DFT results

When ZnO (wurtzite) (+3% biaxially strained (0001) film, concerted polarization flip through the flat-layered hexagonal structure) is calculated with r²SCAN (remark: the same calculation in r2SCAN+rVV10 missed its lab check; real films switch at far lower fields), the intrinsic coercive field from max. dE/dP along the path, forward switching is 15.6 MV/cm and the backward-switching intrinsic E_c, from the steepest gradient of the energy–polarization path is 15.6 MV/cm.

We ran GGA-PBEsol on wurtzite GaN doped with 50% Lu on the cation sites (zero stress, one Ga₂₄Lu₂₄N₄₈ SQS supercell, coherent switching path through the planar layered-hexagonal structure) (remark: the same calculation in r2SCAN+rVV10 missed its lab check; real films switch at far lower fields) and found that its intrinsic coercive field from max. dE/dP along the path, forward switching is 11.1 MV/cm and its backward-switching intrinsic E_c, from the steepest gradient of the energy–polarization path is 11.0 MV/cm.

When (Ca, Zr)-codoped w-GaN with Ca on 4.17% and Zr on 4.17% of cation sites (zero stress, one Ga₄₄Ca₂Zr₂N₄₈ SQS supercell, coherent switching path through the planar layered-hexagonal structure) is calculated with r²SCAN (remark: the same calculation in r2SCAN+rVV10 missed its lab check; real films switch at far lower fields), the intrinsic coercive field from max. dE/dP along the path, forward switching is 35.3 MV/cm and the backward-switching intrinsic E_c, from the steepest gradient of the energy–polarization path is 34.2 MV/cm.

We ran r²SCAN on polar orthorhombic (Pca21) HfO2 with Sn on 3.12% of the cation sites (stress-free, one quasi-random Hf31SnO64 cell, uniform polarization reversal through the tetragonal structure) (remark: the same calculation in r2SCAN+rVV10 missed its lab check; real films switch at far lower fields) and found that its intrinsic coercive field from max. dE/dP along the path, forward switching is 17.8 MV/cm and its backward-switching intrinsic E_c, from the steepest gradient of the energy–polarization path is 20.5 MV/cm.

When wurtzite Al₀.₇₅Sc₀.₂₅N doped with 2.08% B on the cation sites (zero stress, one Al₃₅Sc₁₂BN₄₈ SQS supercell, coherent switching path through the planar layered-hexagonal structure) is calculated with r²SCAN (remark: the same calculation in r2SCAN+rVV10 missed its lab check; real films switch at far lower fields), the intrinsic coercive field from max. dE/dP along the path, forward switching is 18.6 MV/cm and the backward-switching intrinsic E_c, from the steepest gradient of the energy–polarization path is 18.2 MV/cm.

We ran r2SCAN+rVV10 on wurtzite AlN doped with 8.33% B on the cation sites (zero stress, one Al₄₄B₄N₄₈ SQS supercell, coherent switching path through the planar layered-hexagonal structure) (remark: this method missed its lab check; real films switch at far lower fields) and found that its intrinsic coercive field from max. dE/dP along the path, forward switching is 33.1 MV/cm and its backward-switching intrinsic E_c, from the steepest gradient of the energy–polarization path is 33.0 MV/cm.

We ran DFT-LDA on Al- and Ta-codoped o-Hf₀.₅Zr₀.₅O₂ (Pca2₁), Al at 12.5% and Ta at 12.5% of the cation sublattice (cell relaxed to zero stress, single Hf₁₂Zr₁₂Al₄Ta₄O₆₄ SQS, all units switched together through Pbcm, oxygen penetrating the cation planes) (remark: the same calculation in r2SCAN+rVV10 missed its lab check; real films switch at far lower fields) and found that its intrinsic coercive field from max. dE/dP along the path, forward switching is 14.7 MV/cm and its backward-switching intrinsic E_c, from the steepest gradient of the energy–polarization path is 15.4 MV/cm.

We ran r2SCAN+rVV10 on Pca2₁ Hf₀.₂₅Zr₀.₇₅O₂ with 6.25% Ge on the cation sites (fully relaxed at zero stress, one Zr₂₃Hf₇Ge₂O₆₄ special quasirandom structure, uniform switching path that exchanges the polar and spacer layers) (remark: this method missed its lab check; another path to the same state is lower; real films switch at far lower fields) and found that its intrinsic coercive field from max. dE/dP along the path, forward switching is 10.8 MV/cm and its backward-switching intrinsic E_c, from the steepest gradient of the energy–polarization path is 11.0 MV/cm.

When wurtzite AlN with In on 16.7% of the cation sites ((0001) film at -1% biaxial strain, one quasi-random Al40In8N48 cell, uniform polarization reversal through the layered hexagonal structure) is calculated with GGA-PBEsol (remark: the same calculation in r2SCAN+rVV10 missed its lab check; real films switch at far lower fields), the intrinsic coercive field from max. dE/dP along the path, forward switching is 43.1 MV/cm and the backward-switching intrinsic E_c, from the steepest gradient of the energy–polarization path is 42.9 MV/cm.

We ran DFT-LDA on polar orthorhombic (Pca21) HfO2 with Bi on 12.5% of the cation sites and compensating vacancies on 3.12% of the O sites (stress-free, one quasi-random Hf28Bi4O62 cell, uniform polarization reversal with the polar and spacer layers swapping roles) (remark: the same calculation in r2SCAN+rVV10 missed its lab check; real films switch at far lower fields) and found that its intrinsic coercive field from max. dE/dP along the path, forward switching is 12.3 MV/cm and its backward-switching intrinsic E_c, from the steepest gradient of the energy–polarization path is 4.7 MV/cm.

When Pca2₁ ZrO₂ with 3.12% Ge on the cation sites (cell relaxed to zero stress, single Zr₃₁GeO₆₄ SQS, all units switched together through Pbcm, oxygen penetrating the cation planes) is calculated with r2SCAN+rVV10 (remark: this method missed its lab check; real films switch at far lower fields), the intrinsic coercive field from max. dE/dP along the path, forward switching is 14.5 MV/cm and the backward-switching intrinsic E_c, from the steepest gradient of the energy–polarization path is 14.5 MV/cm.

We ran r²SCAN on polar orthorhombic (Pca21) ZrO2 with Fe on 6.25% of the cation sites and compensating vacancies on 1.56% of the O sites (stress-free, one quasi-random Zr30Fe2O63 cell, uniform polarization reversal through the tetragonal structure) (remark: the same calculation in r2SCAN+rVV10 missed its lab check; real films switch at far lower fields) and found that its intrinsic coercive field from max. dE/dP along the path, forward switching is 5.8 MV/cm and its backward-switching intrinsic E_c, from the steepest gradient of the energy–polarization path is 3.6 MV/cm.

We ran r²SCAN on Hf₀.₅Zr₀.₅O₂ (polar orthorhombic, Pca2_1) co-doped with Al on 6.25% and Ga on 6.25% of cation sites, with charge-compensating vacancies on 3.12% of the O sublattice (cell relaxed to zero stress, single Hf₁₄Zr₁₄Al₂Ga₂O₆₂ SQS, all units switched together through Pbcm, oxygen penetrating the cation planes) (remark: the same calculation in r2SCAN+rVV10 missed its lab check; the polar phase is strongly distorted; includes an atom's hop to another site; real films switch at far lower fields) and found that its intrinsic coercive field from max. dE/dP along the path, forward switching is 24.8 MV/cm and its backward-switching intrinsic E_c, from the steepest gradient of the energy–polarization path is 13.0 MV/cm.

When polar orthorhombic ZrO₂ (space group Pca2₁) ((001) film, biaxial strain ε = +2%, uniform switching, oxygen passing through the cation planes via the Pbcm structure) is calculated with DFT-LDA (remark: the same calculation in r2SCAN+rVV10 missed its lab check; real films switch at far lower fields), the intrinsic coercive field from max. dE/dP along the path, forward switching is 13.5 MV/cm and the backward-switching intrinsic E_c, from the steepest gradient of the energy–polarization path is 13.5 MV/cm.

We ran r2SCAN+rVV10 on polar orthorhombic (Pca21) ZrO2 with Y on 6.25% of the cation sites and Nb on 6.25% of the cation sites (stress-free, one quasi-random Zr28Y2Nb2O64 cell, uniform polarization reversal with oxygen crossing the cation planes, through Pbcm) (remark: this method missed its lab check; real films switch at far lower fields) and found that its intrinsic coercive field from max. dE/dP along the path, forward switching is 13.4 MV/cm and its backward-switching intrinsic E_c, from the steepest gradient of the energy–polarization path is 13.4 MV/cm.

We ran DFT-LDA on wurtzite GaN doped with 8.33% B on the cation sites (-2% biaxially strained (0001) film, disorder represented by a single Ga₄₄B₄N₄₈ SQS, concerted polarization flip through the flat-layered hexagonal structure) (remark: the same calculation in r2SCAN+rVV10 missed its lab check; real films switch at far lower fields) and found that its intrinsic coercive field from max. dE/dP along the path, forward switching is 52.8 MV/cm and its backward-switching intrinsic E_c, from the steepest gradient of the energy–polarization path is 52.9 MV/cm.